Computed values

compound & method & shortest Si-Si bond length at the adsorbate/surface interface [Å] & d(Si–H) in the adsorbate [Å] & d(Si–I) in the adsorbate [Å] \\
\hline
SiHI on the Si-terminated (021) facet of TiSi$_{2}$ in the C49 structure (axis convention a < c < b) & rev-vdW-DF2 & 2.39 & 1.50 & 2.52 \\